Computed values

| compound | symmetry | case | theory | remark | substitutional energy [eV] |
|---|---|---|---|---|---|
| In3Ga2AlSb6 | P-4m2 | B-on-Ga substitution (B_Ga), substitution level 1/4 | DFT (LDA) | doubtful: it includes the strain energy of another functional's geometry | 2.03 |
| La2PtCuGe4 | C2 | K substituting for La (next to 4 Cu, 10 Ge and 1 Pt), 1 in 8 | r2SCAN+SOC | doubtful: it includes the strain energy of another functional's geometry | 2.73 |